| formula | space group | method | theoretical band gap with SOC [eV] | experiment |
|---|---|---|---|---|
| Bi2AgLa | P4/nmm | r2SCAN+rVV10 | 0.00 | - |
| CsHg3F9 | P6/mmm | DFT-HSE06 | 0.00 | - |
| CaBe2Ge2-type Pd2SrSb2 | - | DFT-HSE06 | 0.00 | band gap = 0 eV (CaBe2Ge2 type, a metal, no gap) |
| Cu2Ta | P6/mmm | DFT-r2SCAN | 0.00 | - |
| TiHf3C2Se2 | P3m1 | DFT-r2SCAN | 0.00 | - |
| WNb2S6 | C2/m | DFT-HSE06 | 0.00 | - |
| Li2AuSb | F-43m | DFT-HSE06 | 0.00 | - |
| Gd2EuTe4 | P2/m | r2SCAN+rVV10 | 0.00 | - |